Calculated properties

crystal	symmetry	method	result
SrMgIrZn2	P4/mmm	r2SCAN meta-GGA	electrons per atom (filled shells, Ir 5d) 8.8; band centre from the Fermi level (filled shells, Ir 5d) -2.49 eV; electrons per atom (filled shells, Zn 3d) 10; band centre from the Fermi level (filled shells, Zn 3d) -6.89 eV
Ti2Ge3Si	C222_1	r2SCAN meta-GGA	electrons per atom (filled shells, Ti 3d) 3.1; band centre from the Fermi level (filled shells, Ti 3d) -1.78 eV; electrons per atom (filled shells, Ge 4s) 1.4; band centre from the Fermi level (filled shells, Ge 4s) -8.57 eV; electrons per atom (filled shells, Ge 4p) 2.7; band centre from the Fermi level (filled shells, Ge 4p) -3.85 eV
La3Al9Ge2	Immm	r2SCAN meta-GGA	electrons per atom (filled shells, Ge 4s) 1.4; band centre from the Fermi level (filled shells, Ge 4s) -8.44 eV; electrons per atom (filled shells, Ge 4p) 2.7; band centre from the Fermi level (filled shells, Ge 4p) -3.75 eV
Cu3TiTe4	P-43m	r2SCAN+rVV10	electrons per atom (filled shells, Cu 3d) 9.7; band centre from the Fermi level (filled shells, Cu 3d) -2.50 eV; electrons per atom (filled shells, Ti 3d) 2.9; band centre from the Fermi level (filled shells, Ti 3d) -1.67 eV; electrons per atom (filled shells, Te 5s) 1.8; band centre from the Fermi level (filled shells, Te 5s) -11.06 eV
PdVSe5	Cmcm	r2SCAN+rVV10	electrons per atom (filled shells, Pd 4d) 8.8; band centre from the Fermi level (filled shells, Pd 4d) -3.73 eV; electrons per atom (filled shells, V 3d) 3.8; band centre from the Fermi level (filled shells, V 3d) -2.46 eV; electrons per atom (filled shells, Se 4p) 4.2; band centre from the Fermi level (filled shells, Se 4p) -3.39 eV
La8IrPt3Te4	R-3m	r2SCAN+rVV10	electrons per atom (filled shells, La 5d) 2.0; band centre from the Fermi level (filled shells, La 5d) -2.71 eV; electrons per atom (filled shells, La 4f) 0.2; band centre from the Fermi level (filled shells, La 4f) -2.39 eV; electrons per atom (filled shells, Ir 5d) 8.1; band centre from the Fermi level (filled shells, Ir 5d) -2.56 eV
La2CuAu3Zn4	P-4m2	r2SCAN meta-GGA	electrons per atom (filled shells, Au 5d) 9.7; band centre from the Fermi level (filled shells, Au 5d) -5.05 eV; electrons per atom (filled shells, Zn 3d) 10; band centre from the Fermi level (filled shells, Zn 3d) -7.47 eV
CuC10N4H4S4Cl2	P-1	r2SCAN+rVV10	electrons per atom (filled shells, Cu 3d) 9.3; band centre from the valence band top (filled shells, Cu 3d) -3.21 eV; electrons per atom (filled shells, C 2p) 2.3; band centre from the valence band top (filled shells, C 2p) -6.24 eV; electrons per atom (filled shells, N 2p) 3.2; band centre from the valence band top (filled shells, N 2p) -5.34 eV
Cs4EuMg3F12	R-3m	r2SCAN meta-GGA	electrons per atom (filled shells, Cs 5p) 5.9; band centre from the valence band top (filled shells, Cs 5p) -11.04 eV; electrons per atom (filled shells, Eu 5d) 0.7; band centre from the valence band top (filled shells, Eu 5d) -8.40 eV; electrons per atom (filled shells, Eu 4f) 7.0; band centre from the valence band top (filled shells, Eu 4f) -0.06 eV
Sc2CoAgSn2	P3m1	r2SCAN meta-GGA	electrons per atom (filled shells, Sc 3d) 1.9; band centre from the Fermi level (filled shells, Sc 3d) -1.74 eV; electrons per atom (filled shells, Co 3d) 7.8; band centre from the Fermi level (filled shells, Co 3d) -2.01 eV; electrons per atom (filled shells, Ag 4d) 9.7; band centre from the Fermi level (filled shells, Ag 4d) -5.50 eV
NiRhAs6	C2/m	r2SCAN meta-GGA	electrons per atom (filled shells, As 4p) 3.3; band centre from the Fermi level (filled shells, As 4p) -4.19 eV
Y2ZrCu4Si4	Immm	r2SCAN meta-GGA	electrons per atom (filled shells, Si 3p) 3.3; band centre from the Fermi level (filled shells, Si 3p) -3.34 eV